Simulation summary

| Formula | Space group | Functional | Shear modulus G [GPa] | Young's modulus [GPa] |
|---|---|---|---|---|
| K₁₉BaO(CN₂)₈F₃ | Cm | r²SCAN+rVV10 | 14 | 38 |
| silver beryllium gallium telluride AgBeGaTe₃ | P2₁2₁2₁ | r²SCAN+rVV10 | 19 | 49 |